[PBEsol on HSE06 geometries] m-ZrO₂, nearest-neighbor Hᵢ–Mg_{Zr} pair, charge 0, spin 1/2, about C1 symmetry, nucleus: Zr with 7 O at 2.08 to 2.19 Å, 2.08 Å from the atom with the most spin (remark: this charge is never the stable one; the isotropic part lacks core polarization): axial ⁹¹Zr hyperfine coupling b (A∥ = a + 2b) = -0.45 MHz
[r2SCAN on HSE06 geometries] ordered Hf₀.₅Zr₀.₅O₂ (space group #7), Sc_{Hf}, polar orthorhombic phase, Hf and Zr in alternate (001) planes, charge 0, spin 1/2, about C1 symmetry, nucleus: Zr with 7 O at 2.02 to 2.27 Å, 2.27 Å from the atom with the most spin (remark: a lower, rearranged state exists; the isotropic part lacks core polarization; in a test radical the isotropic part was over 25% off the all-electron value): axial ⁹¹Zr hyperfine coupling b (A∥ = a + 2b) = 0.32 MHz